According to DFT-PBEsol, nickel atoms randomly occupying aluminum lattice sites in trinickel aluminide in Pm-3m (2.9 per 100 lattice sites, i.e. 12% of the Al sublattice, ferromagnetic initialization) has a typical nearest-neighbour Al–Al separation of 3.50 Å, a typical shortest Al–Ni distance for each Al atom of 2.48 Å and a typical nearest-neighbour Ni–Ni separation of 2.48 Å.